DFT-HSE06 predicts that a complex of substitutional Y on the Ti site and an O vacancy (YTi–VO) in anatase (TiO₂) (remark: the host may rearrange around Y_Ti(+1)) has a complex binding energy (Fermi level at the host's own trapped hole's level, energy cost of separating the pair) of -0.43 eV.
r2SCAN with HSE06 band edges gives interstitial H in SrSeO4 in P21/c (in equilibrium with the phases into which the crystal would decompose) a formation energy at the VBM for charge state +1 of -1.84 eV, a formation energy at the VBM for charge state 0 of 1.55 eV and a formation energy at the VBM for charge state -1 of 5.01 eV.
DFT-r2SCAN gives the (101̄) surface of Ca₄SiN₄ in P2₁/c, monoclinic (terminated by Si over N) an E_CBM − E_SS (lowest unoccupied surface state) of 0.14 eV and a half the trace of the surface stress tensor (tensile positive) of -0.8 N/m.
r2SCAN+rVV10 with HSE06 band edges predicts that substitutional Mn on the In site (MnIn) in InSb₂S₄Cl in C2/m, monoclinic has a (+1/0) thermodynamic transition level above the valence band edge of 0.63 eV, a (+1/0) thermodynamic transition level below the conduction band edge of 1.56 eV, a (0/-1) thermodynamic transition level above the valence band edge of 0.93 eV and a (0/-1) thermodynamic transition level below the conduction band edge of 1.27 eV.